1. otherwise Cl-covered Si(001)-2×1, reaction Br* + H* → HBr(g) (recombinative desorption) at the two atoms of one dimer (Si-Br and Si-H), 2.36 nm² cell: r²SCAN+rVV10 (remark: not checked against measurements) energy of reaction including desorption of the gaseous product 3.11 eV, reaction energy (to the adsorbed products, before desorption) 2.46 eV, desorption energy of the gas-phase product 0.65 eV
2. the gas-phase dissociation B2Br4 → BBr2BBr + Br, parent molecule: diboron tetrabromide: B2GP-PLYP-D3(BJ)//ωB97X-D3(BJ) (remark: not checked against measurements) bond dissociation energy at 0 K 3.89 eV
3. HF* + * → F* + H* on Al/Ir-terminated IrAl(110), with * a surface site: rev-vdW-DF2 F-H bond length in the transition state (breaking bond) 1.08 Å, imaginary frequency of the transition state (magnitude, rigid slab) 283 cm-1, total net Bader charge of the adsorbed species in the TS geometry -0.29 e, change in forward activation energy on including zero-point energy -0.08 eV
4. single Ar atom interacting with a perfect free-standing monolayer of 1H-MoSe2: transition-state theory on rev-vdW-DF2 on r²SCAN+rVV10 geometries (remark: not checked against measurements; rough, by a factor of ten or more; no tunnelling) log10 of the through-sheet barrier-crossing rate (s⁻¹ per pore, from the gas phase at 1 bar, 25 °C) -172.1, log10 of the through-sheet barrier-crossing rate (s⁻¹ per pore, from the gas phase at 1 bar, 400 °C) -73.2
5. Na atom dissolved interstitially in amorphous TaN, relaxed from the largest voids, mean over sites: PBEsol on r²SCAN geometries (remark: not checked against measurements; a learned potential made the glass) E_sol (ref. bulk Na) 0.63 eV
6. H–O bond cleavage in adsorbed OH on W(110), leaving H* and O*: rev-vdW-DF2 O-H bond length in the transition state (breaking bond) 1.16 Å, imaginary frequency of the transition state (magnitude, rigid slab) 1047 cm-1, total net Bader charge of the adsorbed species in the TS geometry -0.86 e, change in forward activation energy on including zero-point energy -0.17 eV
7. the product complex of the gas-phase abstraction Pt(CH3)2(cod) + OH → Pt(CH2)(CH3)(cod) + H2O, doublet; cod: 1,5-cyclooctadiene: ωB97X-D3(BJ) carbon–hydrogen distance for the bond that the reaction cleaves 2.51 Å, C-H MBO (bond broken on reaction) 0.04, O–H distance (bond formed in the reaction) 0.97 Å, MBO of the O–H bond that forms in the reaction 0.96
8. SiMeCl3 adsorbed on hydroxylated anatase TiO2(001), with 4.7 terminal OH per nm², coverage 0.78 per nm², intact: r²SCAN+rVV10 (remark: the real surface's reconstruction is left out) total Bader charge summed over the adsorbate atoms, net of nuclear charge 0.17 e, change in vacuum level on adsorption -0.07 eV